* Mn$_3$CuKSe$_4$ (Cmme, #67): DFT-r2SCAN energy gain of the FM state over the most stable alternative spin configuration -350 meV per magnetic atom
* CrLiPO$_4$ (Fdd2, #43): r2SCAN+U+rVV10 E$_{form}$ -2.4 eV atom⁻¹
* Al$_3$CoO$_6$ (R3, #146): DFT-r2SCAN density 4.60 g/cc, formation energy with respect to competing phases 24 meV per atom, cohesive energy of the solid 6.04 eV atom⁻¹
* vanadium antimonate (VSbO$_4$) (P$\bar{4}$2$_1$m, #113): DFT-r2SCAN maximum local moment m$_{max}$ 1.50 Bohr magnetons, volume magnetization μ$_{0M}$ 0.00 T, energy gain of the FM state over the most stable alternative spin configuration -8 meV per magnetic atom